Computed values

According to r2SCAN, SrLaGaGe (Amm2) has an EFG tensor eigenvalue V_zz for Sr of -2.63 ×10²¹ V/m², an asymmetry parameter η of the Sr EFG tensor of 0.62, an absolute value of eQV_zz/h at the strontium nucleus of 19.4 MHz, a highest nuclear quadrupole resonance frequency of strontium of 3.13 MHz, an EFG tensor eigenvalue V_zz for La of 4.21 ×10²¹ V/m² and an asymmetry parameter η of the La EFG tensor of 0.30.
According to r2SCAN, La₂CuTiSe₅ (Cmc2₁) has an EFG tensor eigenvalue V_zz for Cu of 4.02 ×10²¹ V/m², an asymmetry parameter η of the Cu EFG tensor of 0.25, an absolute value of eQV_zz/h at the copper nucleus of 21.4 MHz, a highest nuclear quadrupole resonance frequency of copper of 10.8 MHz, an EFG tensor eigenvalue V_zz for Ti of 2.79 ×10²¹ V/m² and an asymmetry parameter η of the Ti EFG tensor of 0.17.
At the r2SCAN level, KSr₃PtO₆ (R3̄c) shows an EFG tensor eigenvalue V_zz for K of -6.80 ×10²¹ V/m², an asymmetry parameter η of the K EFG tensor of 0.00, an absolute value of eQV_zz/h at the potassium nucleus of 9.91 MHz, a highest nuclear quadrupole resonance frequency of potassium of 4.96 MHz, an EFG tensor eigenvalue V_zz for Sr of -8.89 ×10²¹ V/m² and an asymmetry parameter η of the Sr EFG tensor of 0.18.
At the r2SCAN+U level, PbMo3(BO3)4 (C2) shows an EFG tensor eigenvalue V_zz for Pb of -13.9 ×10²¹ V/m² and an asymmetry parameter η of the Pb EFG tensor of 1.
At the r2SCAN+U level, Tl₂GaCrF₆ (Pmmn) shows an EFG tensor eigenvalue V_zz for Cr of -0.76 ×10²¹ V/m², an asymmetry parameter η of the Cr EFG tensor of 0.58, an absolute value of eQV_zz/h at the chromium nucleus of 2.74 MHz and a highest nuclear quadrupole resonance frequency of chromium of 1.45 MHz.
At the r2SCAN level, Ag2MgF8 (P21/c) shows an EFG tensor eigenvalue V_zz for Ag of -23.6 ×10²¹ V/m², an asymmetry parameter η of the Ag EFG tensor of 0.09, an EFG tensor eigenvalue V_zz for Mg of -0.81 ×10²¹ V/m², an asymmetry parameter η of the Mg EFG tensor of 0.52, an absolute value of eQV_zz/h at the magnesium nucleus of 3.89 MHz and a highest nuclear quadrupole resonance frequency of magnesium of 1.11 MHz.
At the r2SCAN level, Sr2ScPt3As4 (P-4m2) shows an EFG tensor eigenvalue V_zz for Sr of -0.61 ×10²¹ V/m², an asymmetry parameter η of the Sr EFG tensor of 0.93, an absolute value of eQV_zz/h at the strontium nucleus of 4.47 MHz, a highest nuclear quadrupole resonance frequency of strontium of 0.690 MHz, an EFG tensor eigenvalue V_zz for Sc of 1.68 ×10²¹ V/m² and an asymmetry parameter η of the Sc EFG tensor of 0.00.
At the r2SCAN level, BaPd5Ge2 (Immm) shows an EFG tensor eigenvalue V_zz for Ba of -3.23 ×10²¹ V/m², an asymmetry parameter η of the Ba EFG tensor of 0.42, an absolute value of eQV_zz/h at the barium nucleus of 18.4 MHz, a highest nuclear quadrupole resonance frequency of barium of 9.49 MHz, an EFG tensor eigenvalue V_zz for Ge of 7.81 ×10²¹ V/m² and an asymmetry parameter η of the Ge EFG tensor of 0.43.
At the r2SCAN level, Y2CuGa (P21/m) shows an EFG tensor eigenvalue V_zz for Cu of 6.50 ×10²¹ V/m², an asymmetry parameter η of the Cu EFG tensor of 0.03, an absolute value of eQV_zz/h at the copper nucleus of 34.6 MHz, a highest nuclear quadrupole resonance frequency of copper of 17.3 MHz, an EFG tensor eigenvalue V_zz for Ga of 2.93 ×10²¹ V/m² and an asymmetry parameter η of the Ga EFG tensor of 0.82.
According to r2SCAN+rVV10, SrSe₂ (I4/mcm) has an EFG tensor eigenvalue V_zz for Sr of -0.25 ×10²¹ V/m², an asymmetry parameter η of the Sr EFG tensor of 0.00, an absolute value of eQV_zz/h at the strontium nucleus of 1.88 MHz, a highest nuclear quadrupole resonance frequency of strontium of 0.313 MHz, an EFG tensor eigenvalue V_zz for Se of 56.9 ×10²¹ V/m² and an asymmetry parameter η of the Se EFG tensor of 0.03.
At the r2SCAN level, Hf₂Ti₃Sn (Fmmm) shows an EFG tensor eigenvalue V_zz for Sn of 10.1 ×10²¹ V/m² and an asymmetry parameter η of the Sn EFG tensor of 0.13.
At the r2SCAN+rVV10 level, KLiSrCl₄ (P2₁/m) shows an EFG tensor eigenvalue V_zz for K of -0.86 ×10²¹ V/m², an asymmetry parameter η of the K EFG tensor of 0.63, an absolute value of eQV_zz/h at the potassium nucleus of 1.26 MHz, a highest nuclear quadrupole resonance frequency of potassium of 0.671 MHz, an EFG tensor eigenvalue V_zz for Li of -0.047 ×10²¹ V/m² and an asymmetry parameter η of the Li EFG tensor of 0.11.
At the r2SCAN level, La4Ru2Zn3 (C2/m) shows an EFG tensor eigenvalue V_zz for Ru of 16.7 ×10²¹ V/m², an asymmetry parameter η of the Ru EFG tensor of 0.58, an absolute value of eQV_zz/h at the ruthenium nucleus of 185 MHz and a highest nuclear quadrupole resonance frequency of ruthenium of 52.6 MHz.
According to r2SCAN+rVV10, FrK2Au3Sb2 (R-3m) has an EFG tensor eigenvalue V_zz for Sb of 1.66 ×10²¹ V/m², an asymmetry parameter η of the Sb EFG tensor of 0.00, an absolute value of eQV_zz/h at the antimony nucleus of 21.8 MHz and a highest nuclear quadrupole resonance frequency of antimony of 6.54 MHz.
At the r2SCAN level, Ba8Sn2Ge (C2/m) shows an EFG tensor eigenvalue V_zz for Sn of 6.69 ×10²¹ V/m², an asymmetry parameter η of the Sn EFG tensor of 0.77, an EFG tensor eigenvalue V_zz for Ge of 3.61 ×10²¹ V/m², an asymmetry parameter η of the Ge EFG tensor of 0.19, an absolute value of eQV_zz/h at the germanium nucleus of 17.1 MHz and a highest nuclear quadrupole resonance frequency of germanium of 2.84 MHz.
According to r2SCAN+rVV10, C₁₀H₁₇IO₅ (P2₁) has an EFG tensor eigenvalue V_zz for I of 102 ×10²¹ V/m², an asymmetry parameter η of the I EFG tensor of 0.02, an absolute value of eQV_zz/h at the iodine nucleus of 1704 MHz and a highest nuclear quadrupole resonance frequency of iodine of 511 MHz.